Calculated properties

A (001)-oriented surface of wolframite InNbO4 (7.7 Å thick film) was studied in LDA, where its CBM depth below vacuum equals 4.29 eV. A (010)-oriented surface of orthorhombic Ni2GeSi in Pmc2_1, orthorhombic (5.7 Å thick film) was studied in r²SCAN, where its density of electronic states g(E) within roughly 0.2 eV on either side of the Fermi level equals 0.601 states/eV per atom. The point defect Te_Se in trigonal Pb3S2Se in P-3m1, trigonal (1 of 4 replaced) was studied in PBE (remark: doubtful: it includes the strain energy of another functional's geometry), where its substitution energy E_sub equals 0.62 eV. tetragonal TiNbCN in I-4m2, tetragonal was studied in PET-MAD-S 1.6 (machine-learned potential), where its V/N equals 10.5 Å³/atom. Within MACE-MPA-0+D3(BJ) (machine-learned potential), triclinic Sc8InGaAl2N12 in P-1, triclinic is found to have a polycrystalline shear wave velocity of 5.313 km/s and a Debye temperature from elastic wave velocities of 795.9 K. Within rev-vdW-DF2, an atomically thin sheet of orthorhombic BN in Fmm2, orthorhombic (4-layer) is found to have a mean NN distance of 1.450 Å, a thickness t measured between outermost atomic centres of 9.973 Å and an average spacing between neighboring layers of 3.324 Å. cubic TaAl12 in Im-3, cubic was studied in PET-OMat-S (machine-learned potential), where its V/N equals 17.3 Å³/atom. Within PBEsol, the neutral point defect S_Te in rhombohedral SnGeSTe in R3m, rhombohedral (relative to the pure elements, supercell of 28 atoms) is found to have an E_form of -0.21 eV.